DFT results

- wurtzite GaN with Li on 12.5% of the cation sites and Si on 25% of the cation sites, stress-free, one quasi-random Ga30Si12Li6N48 cell, single domain: r2SCAN meta-GGA (remark: the same calculation in r2SCAN+rVV10 missed its lab check) piezoelectric coefficient d33 2.5 pm/V, piezoelectric coefficient d31 -1.2 pm/V, piezoelectric coefficient d15 -2.3 pm/V, d33,f piezo coefficient of a clamped thin film (c-axis direction) 1.90 pm/V
- polar orthorhombic (Pca21) Hf0.5Zr0.5O2 with Sc on 3.12% of the cation sites and P on 3.12% of the cation sites, stress-free, one quasi-random Hf15Zr15ScPO64 cell, single domain, axis 1 the long one and 3 along the polarization as counted from fluorite: r2SCAN meta-GGA (remark: not checked against measurements) piezoelectric coefficient d33 -1.3 pm/V, piezoelectric coefficient d31 -4.9 pm/V, piezoelectric coefficient d32 -2.4 pm/V, piezoelectric coefficient d15 -3.7 pm/V, piezoelectric coefficient d24 7.5 pm/V, d33,f piezo coefficient of a clamped thin film (c-axis direction) -3.50 pm/V
- polar orthorhombic (Pca21) ZrO2 with La on 6.25% of the cation sites, Al on 6.25% of the cation sites and compensating vacancies on 3.12% of the O sites, stress-free, one quasi-random Zr28La2Al2O62 cell, single domain, axis 1 the long one and 3 along the polarization as counted from fluorite: r2SCAN+rVV10 (remark: not checked against measurements; the polar phase is strongly distorted) piezoelectric coefficient d33 -3.2 pm/V, piezoelectric coefficient d31 5.3 pm/V, piezoelectric coefficient d32 -7.7 pm/V, piezoelectric coefficient d15 2.4 pm/V, piezoelectric coefficient d24 19.7 pm/V, d33,f piezo coefficient of a clamped thin film (c-axis direction) -4.23 pm/V
- wurtzite Al0.67Sc0.33N with O on 6.25% of the anion sites and compensating vacancies on 2.08% of the cation sites, stress-free, one quasi-random Al31Sc16N45O3 cell, single domain: r2SCAN+rVV10 (remark: this method missed its lab check) piezoelectric coefficient d33 20.5 pm/V, piezoelectric coefficient d31 -7.2 pm/V, piezoelectric coefficient d15 -2.5 pm/V, d33,f piezo coefficient of a clamped thin film (c-axis direction) 11.65 pm/V
- O-deficient orthorhombic Pca2_1 ZrO2 with uncompensated vacancies on 3.12% of the O sites, stress-free, Zr32O62 cell, single domain, axis 1 the long one and 3 along the polarization as counted from fluorite: r2SCAN+rVV10 (remark: not checked against measurements) piezoelectric coefficient d33 -4.5 pm/V, piezoelectric coefficient d31 -1.5 pm/V, piezoelectric coefficient d32 -2.9 pm/V, piezoelectric coefficient d15 -2.6 pm/V, piezoelectric coefficient d24 8.1 pm/V, d33,f piezo coefficient of a clamped thin film (c-axis direction) -6.04 pm/V
- GaN (wurtzite), Zn content 33.3% and Ta content 16.7% of cation sites, stress-free, one quasi-random Ga24Zn16Ta8N48 cell, single domain: r2SCAN meta-GGA (remark: the same calculation in r2SCAN+rVV10 missed its lab check) piezoelectric coefficient d33 7.1 pm/V, piezoelectric coefficient d31 -2.7 pm/V, piezoelectric coefficient d15 -2.2 pm/V, d33,f piezo coefficient of a clamped thin film (c-axis direction) 4.95 pm/V
- wurtzite BeO with 8.33% Mg on the cation sublattice, stress-free, one quasi-random Be44Mg4O48 cell, single domain: r2SCAN+rVV10 (remark: not checked against measurements) piezoelectric coefficient d33 2.2 pm/V, piezoelectric coefficient d31 -1.0 pm/V, piezoelectric coefficient d15 -0.7 pm/V, d33,f piezo coefficient of a clamped thin film (c-axis direction) 1.73 pm/V
- Ge-doped polar orthorhombic ZrO2 (Pca2₁) with Ge on 6.25% of cation sites, stress-free, one quasi-random Zr30Ge2O64 cell, single domain, axis 1 the long one and 3 along the polarization as counted from fluorite: r2SCAN meta-GGA (remark: not checked against measurements) piezoelectric coefficient d33 -2.0 pm/V, piezoelectric coefficient d31 -7.3 pm/V, piezoelectric coefficient d32 -2.7 pm/V, piezoelectric coefficient d15 -8.7 pm/V, piezoelectric coefficient d24 14.2 pm/V, d33,f piezo coefficient of a clamped thin film (c-axis direction) -4.59 pm/V
- wurtzite AlN with 4.17% Sb on the cation sublattice, stress-free, one quasi-random Al46Sb2N48 cell, single domain: r2SCAN+rVV10 (remark: this method missed its lab check) piezoelectric coefficient d33 3.9 pm/V, piezoelectric coefficient d31 -1.7 pm/V, piezoelectric coefficient d15 -1.8 pm/V, d33,f piezo coefficient of a clamped thin film (c-axis direction) 2.94 pm/V
- polar orthorhombic (Pca21) ZrO2 with Ga on 3.12% of the cation sites, Sc on 3.12% of the cation sites and compensating vacancies on 1.56% of the O sites, stress-free, one quasi-random Zr30GaScO63 cell, single domain, axis 1 the long one and 3 along the polarization as counted from fluorite: r2SCAN meta-GGA (remark: not checked against measurements) piezoelectric coefficient d33 -1.3 pm/V, piezoelectric coefficient d31 -3.7 pm/V, piezoelectric coefficient d32 -3.0 pm/V, piezoelectric coefficient d15 -3.7 pm/V, piezoelectric coefficient d24 10.5 pm/V, d33,f piezo coefficient of a clamped thin film (c-axis direction) -3.24 pm/V
- wurtzite AlN co-doped with 12.5% Mg and 12.5% Zr on the cation sublattice, with the dopants filling adjacent basal planes one after another, stress-free, Al36Mg6Zr6N48 cell, single domain: r2SCAN+rVV10 (remark: this method missed its lab check) piezoelectric coefficient d33 6.0 pm/V, piezoelectric coefficient d31 -2.5 pm/V, piezoelectric coefficient d15 -6.6 pm/V, d33,f piezo coefficient of a clamped thin film (c-axis direction) 4.18 pm/V
- wurtzite Al0.67Sc0.33N with Gd on 16.7% of the cation sites, stress-free, one quasi-random Al24Sc16Gd8N48 cell, single domain: DFT (PBEsol) (remark: the same calculation in r2SCAN+rVV10 missed its lab check) piezoelectric coefficient d33 45.4 pm/V, piezoelectric coefficient d31 -17.1 pm/V, piezoelectric coefficient d15 -3.1 pm/V, d33,f piezo coefficient of a clamped thin film (c-axis direction) 18.30 pm/V
- wurtzite GaN with 16.7% La on the cation sublattice, stress-free, one quasi-random Ga40La8N48 cell, single domain: DFT-LDA (remark: the same calculation in r2SCAN+rVV10 missed its lab check) piezoelectric coefficient d33 5.9 pm/V, piezoelectric coefficient d31 -3.1 pm/V, piezoelectric coefficient d15 -7.6 pm/V, d33,f piezo coefficient of a clamped thin film (c-axis direction) 3.60 pm/V
- polar orthorhombic (Pca21) ZrO2 with Y on 12.5% of the cation sites and compensating vacancies on 3.12% of the O sites, stress-free, one quasi-random Zr28Y4O62 cell, single domain, axis 1 the long one and 3 along the polarization as counted from fluorite: HSE06 hybrid DFT (remark: not checked against measurements; a more distorted form of the stress-free polar phase is lower) piezoelectric coefficient d33 -0.8 pm/V, piezoelectric coefficient d31 -0.9 pm/V, piezoelectric coefficient d32 -2.4 pm/V, piezoelectric coefficient d15 -0.7 pm/V, piezoelectric coefficient d24 9.4 pm/V, d33,f piezo coefficient of a clamped thin film (c-axis direction) -1.89 pm/V
- wurtzite GaN with Hf on 6.25% of the cation sites and compensating vacancies on 2.08% of the cation sites, stress-free, one quasi-random Ga44Hf3N48 cell, single domain: r2SCAN+rVV10 (remark: this method missed its lab check) piezoelectric coefficient d33 3.6 pm/V, piezoelectric coefficient d31 -1.6 pm/V, piezoelectric coefficient d15 -3.4 pm/V, d33,f piezo coefficient of a clamped thin film (c-axis direction) 2.64 pm/V
- GaN (wurtzite), Ca content 16.7% and Sn content 16.7% of cation sites, stress-free, one quasi-random Ga32Ca8Sn8N48 cell, single domain: HSE06 hybrid DFT (remark: the same calculation in r2SCAN+rVV10 missed its lab check) piezoelectric coefficient d33 6.1 pm/V, piezoelectric coefficient d31 -2.8 pm/V, piezoelectric coefficient d15 -4.5 pm/V, d33,f piezo coefficient of a clamped thin film (c-axis direction) 3.95 pm/V